tetragonal lead titanate, Ir substituting for Ti by r2SCAN with HSE06 band edges (remark: spin-orbit coupling matters here, and is left out; less sure for a partly filled d or f shell; a charge may not be stable; a lower state may be missing; the host's gap is unsure) -> charge-state transition level (3-/-) referenced to the VBM 2.82 eV, charge-state transition level (3-/-) under the CBM 0.24 eV
ferroelectric lithium tantalate, vanadium substituting for Ta by DFT-HSE06 (remark: a less sure level; less sure for a partly filled d or f shell; the host's gap is unsure; this method missed its lab check) -> acceptor ionization energy (-/0) 2.93 eV, charge-state transition level (-/0) under the CBM 2.50 eV, charge-state transition level (2-/-) referenced to the VBM 3.44 eV, charge-state transition level (2-/-) under the CBM 1.98 eV, charge-state transition level (3-/2-) referenced to the VBM 4.82 eV, charge-state transition level (3-/2-) under the CBM 0.61 eV